Computed values

| compound | space group | method | result |
|---|---|---|---|
| Sc4Ga3Sn | Pmm2 | DFT-r2SCAN | real relative permittivity (n² − k²) at 633 nm 1.1; optical dielectric constant (imaginary part, 633 nm) 14 |
| BaBe2(AsO4)2 | P-3m1 | DFT-r2SCAN | enthalpy of formation -2.26 eV/atom |